Mo₄V (100) (No. 12) (12.6 Å thin film) was studied in MS-PBEl (remark: doubtful: it includes the strain energy of another functional's geometry), where its surface energy σ equals 3.09 J/m2.
An Au-for-Mg substitution (10-fold site) in Al₄Mg₈Ba (No. 139) (1 out of 32) was studied in HSE, where its density of states N(E) averaged over approximately EF ± 0.4 eV equals 0.328 states/eV per atom.
Within HSEsol, a Lu-for-Hf substitution (4-fold site) in Hf₃Si₂ (No. 127) (1 out of 24) is found to have a density of states N(E) averaged over approximately EF ± 0.4 eV of 0.523 states/eV per atom.
Within r2SCAN+rVV10, Sn₄Ge₆SiC (No. 8) (remark: doubtful: it includes the strain energy of another functional's geometry) is found to have a ΔH_mix relative to Sn₂Ge₃C (Imm2) and Sn₂Ge₃Si (Imm2) of 8.808 meV per atom.
Nb₂HfCN₂ (110) (No. 107) (11.1 Å thin film) was studied in HSE (remark: doubtful), where its workfunction equals 2.81 eV.
ZnCd₂Se₃ (112̄0) (No. 156) (6.3 Å thin film) was studied in HSE, where its CBM depth below vacuum equals 3.75 eV.
Within GGA-PBEsol, the (10-10) surface of BaAu6Ge (R-3m) (9.8 Å film) is found to have a calculated band gap of 0.00 eV.
Within r2SCAN+SOC, neutral Ta on the Nb site in Mo₃NbTa₄ (No. 47) (relative to the pure elements, supercell of 32 atoms) is found to have an energy of formation of -0.01 eV.
orthorhombic NbSrO₃ (001) (11.3 Å thin film) was studied in DFT-LDA, where its workfunction equals 3.14 eV.
An Al-for-Zn substitution in ZnNi₂V (No. 123) (1 out of 8) was studied in AM05 (remark: doubtful: it includes the strain energy of another functional's geometry), where its substitution energy equals -0.64 eV.
TiNi4 (I4/m) was studied in HSE12s, where its density of states N(E) averaged over approximately EF ± 0.2 eV equals 0.789 states/eV per atom.
Within MS0, a neutral In vacancy (site 5 of 6) in GaIn₃Se₂S₂ (No. 156) (relative to the pure elements, supercell of 48 atoms) (remark: doubtful: it includes the strain energy of another functional's geometry) is found to have an energy of formation of 3.36 eV.
Within HSEsol, TiZr₃N₄ (No. 139) is found to have a density of states N(E) averaged over approximately EF ± 0.4 eV of 0.335 states/eV per atom.
Within DFT-LDA, AlAu₄Y₅ (No. 123) is found to have a density of states N(E) averaged over approximately EF ± 0.2 eV of 0.582 states/eV per atom.
Within HSE, a N-for-O substitution in Zr₂O (No. 164) (1 out of 9) is found to have a density of states N(E) averaged over approximately EF ± 0.4 eV of 0.243 states/eV per atom.
Within PET-OMAD-S (machine-learned potential), Mg₄HgCd₃S₂Se₆ (No. 8) is found to have a cell volume per atom of 26.3 Å^3/atom.